First-principles data

According to HISS, an orthorhombic TlO4Cl(100) slab [Pnma, No. 62] (9.3 Å film) (remark: doubtful: it includes the strain energy of another functional's geometry) has a γ_surf of 0.1 J/m^2.
According to DFT-PBEsol, a Hg3STe2(010) slab [Imm2, No. 44] (13.4 Å film) has a γ_surf of 0.2 J/m^2.
At the HISS level, an AuO(110) slab [P2_1/c, No. 14] (14.0 Å film) (remark: doubtful: it includes the strain energy of another functional's geometry) shows a γ_surf of 1.3 J/m^2.
At the r2SCAN+D4 level, the (100) surface of Al5P2As3 [C2] (13.3 Å film) shows a γ_surf of 1.8 J/m^2.
According to hybrid DFT (HSE06), a Ti3Cu2Ga(110) slab [P4/mmm, No. 123] (3.9 Å film) (remark: doubtful: it includes the strain energy of another functional's geometry) has a γ_surf of 1.8 J/m^2.
According to HSEsol, a BaScSi(100) slab [P4/nmm, No. 129] (4.8 Å film) (remark: doubtful: it includes the strain energy of another functional's geometry) has a γ_surf of 0.8 J/m^2.
According to DFT (r2SCAN), a ZrTaCSn(11-20) slab [P-3m1, No. 164] (8.2 Å film) has a γ_surf of 2.0 J/m^2.
At the hybrid DFT (HSE06) level, a Mg2Y2Cu(110) slab [Ibam, No. 72] (11.5 Å film) (remark: doubtful: it includes the strain energy of another functional's geometry) shows a γ_surf of 1.0 J/m^2.